Simulation summary

[r2SCAN+rVV10] magnesium cadmium telluride (Mg3CdTe4) (space group P-43m), Re-on-Cd substitution, chemically ordered alloy (remark: this charge state isn't settled): Bader charge on Re for defect charge state q = +3 = 0.54 e, Bader charge on Re for defect charge state q = +2 = 0.49 e, Bader charge on Re for defect charge state q = +1 = 0.55 e, Bader charge on Re for defect charge state q = 0 = 0.37 e, Bader charge on Re for defect charge state q = -1 = 0.18 e
[r2SCAN] YAl3N4 (space group Cm), Re on Y's site, an ordered alloy: Bader charge on Re for defect charge state q = +4 = 2.30 e, Bader charge on Re for defect charge state q = +3 = 2.08 e, Bader charge on Re for defect charge state q = +2 = 1.84 e, Bader charge on Re for defect charge state q = +1 = 1.53 e